Computed values

formula, space group, functional, plasma frequency [eV], rms Fermi velocity [×10⁵ m/s], resistivity times mean free path [×10⁻¹⁶ Ω m²], lowest plasma frequency [eV], highest plasma frequency [eV], resistivity times mean free path along best axis [×10⁻¹⁶ Ω m²]
Rh4La2Ge3, "Cmce, no. 64", r2SCAN meta-GGA, 2.52, 3.23, 27.1, 2.03, 2.87, 22.5